CuGeO$_2$ [P4/nmm, tetragonal] was studied in PBEsol, where its density of states within about 0.2 eV of the Fermi level equals 0.278 states/eV per atom. Within PBEsol, W$_2$PtGe$_5$ [P4/mmm, tetragonal] is found to have a density of states within about 0.2 eV of the Fermi level of 0.766 states/eV per atom. MgNiPCl [I-4m2] was studied in LDA, where its density of states within about 0.2 eV of the Fermi level equals 0.713 states/eV per atom. Within LDA, fcc Ir [Fm-3m] is found to have a density of states within about 0.2 eV of the Fermi level of 0.875 states/eV per atom, a mean Fermi velocity of 8.193 10⁵ m/s, a shear modulus (Hill average) of 251.5 GPa, a Young's modulus (Hill average) of 625.5 GPa, an elastic constant C11 of 673.4 GPa and an elastic constant C12 of 273.2 GPa. Experiment gives it a shear modulus of 210 GPa (fcc, 298 K, annealed), a Young's modulus of 528 GPa (fcc, 293 K), a C11 of 580 GPa (single crystal, 300 K) and a C12 of 242 GPa (fcc, 298 K). hcp Pt [P6$_3$/mmc, hexagonal] was studied in rev-vdW-DF2, where its density of states within about 0.2 eV of the Fermi level equals 1.914 states/eV per atom and its mean Fermi velocity equals 3.704 10⁵ m/s. Within PBE+D3(BJ), ScNbS$_4$ [P2/m, monoclinic] is found to have a density of states within about 0.2 eV of the Fermi level of 0.133 states/eV per atom. SnCdSeTe [Cm, monoclinic] (in the unit cell of SnGeSeTe) was studied in PBEsol, where its density of states within about 0.2 eV of the Fermi level equals 0.158 states/eV per atom. CoRh [P$\bar{6}$m2, hexagonal] was studied in PBE (remark: doubtful), where its density of states within about 0.2 eV of the Fermi level equals 1.133 states/eV per atom. AuBiH$_4$ [Cmmm, orthorhombic] was studied in LDA, where its density of states within about 0.2 eV of the Fermi level equals 0.242 states/eV per atom. Within PW91, rocksalt SnAs [Fm$\bar{3}$m, cubic] (remark: doubtful) is found to have a density of states within about 0.2 eV of the Fermi level of 0.349 states/eV per atom. Within PBE, Sr$_2$NbZrO$_6$ [P4/mmm, tetragonal] (at p = 2 GPa) is found to have a density of states within about 0.2 eV of the Fermi level of 0.212 states/eV per atom. Within PBEsol, VWCN [R3m] (-1% uniaxial strain along [0001]) is found to have a density of states within about 0.2 eV of the Fermi level of 0.458 states/eV per atom, a mean Fermi velocity of 4.506 10⁵ m/s, an energy relative to the unstrained cell of 1.151 meV/atom and a uniaxial stress, positive in tension of -3.581 GPa.